Q: What does r2SCAN+rVV10 give for MgAu$_{7}$ [Fm$\bar{3}$m]?
A: The density is 16.96 g/cm³, the energy above competing phases is 30 meV/atom, the cohesive energy is 3.74 eV/atom and the states at Fermi level is 0.31 per eV per atom.

Q: What does GGA-PBEsol give for Hf$_{5}$Zr$_{2}$N$_{2}$ [C2/m]?
A: The density is 11.52 g/cm³, the energy above competing phases is 81 meV/atom and the states at Fermi level is 0.88 per eV per atom.

Q: What does r²SCAN give for BaPd$_{3}$Ag$_{2}$ [P6/mmm]?
A: The density is 9.10 g/cm³, the energy above competing phases is 4 meV/atom, the cohesive energy is 3.72 eV/atom and the states at Fermi level is 0.33 per eV per atom.

Task: estimate the r2SCAN+U result for Sr2NiTeO6 [P21/c].
Answer: density 6.11 g/cm³ and energy above competing phases -29 meV/atom
In experiments on Sr2NiTeO6 (monoclinic distorted perovskite, C2/m), the density is 6.15 g/cm³ (X-ray density, X-ray diffraction).

Q: What does r²SCAN give for Cu3Au-type Zr$_{3}$In?
A: The density is 7.25 g/cm³, the energy above competing phases is -43 meV/atom, the cohesive energy is 5.17 eV/atom and the states at Fermi level is 0.70 per eV per atom.

Q: What does r2SCAN+rVV10 give for MgZn$_{2}$Se$_{2}$S [Cmc2$_{1}$]?
A: The density is 4.24 g/cm³, the energy above competing phases is 39 meV/atom and the cohesive energy is 3.36 eV/atom.

Task: estimate the GGA-PBEsol result for Ni$_{13}$In$_{9}$ [C2/m].
Answer: density 9.49 g/cm³, energy above competing phases 25 meV/atom and states at Fermi level 0.54 per eV per atom

Q: What does r2SCAN+rVV10 give for FeGa$_{3}$ (iron trigallide) [P4$_{2}$/mnm]?
A: The density is 7.16 g/cm³, the energy above competing phases is -21 meV/atom and the cohesive energy is 3.61 eV/atom.